Calculated properties

intermetallic MnFe7 (I4/mmm, #139), neutral Fe vacancy, Fe-rich by DFT (r2SCAN) → formation enthalpy 1.70 eV
intermetallic Y2PdZn (Amm2, #38), neutral Zn vacancy, Zn-rich by DFT (r2SCAN) → formation enthalpy 1.13 eV
Sc5SiSe5 (C2/m, #12), neutral Se vacancy, Se-rich by DFT (r2SCAN) → formation enthalpy 4.23 eV
NiGeO3 (R-3, #148), neutral Ni vacancy, Ni-rich by r²SCAN+U → formation enthalpy 5.38 eV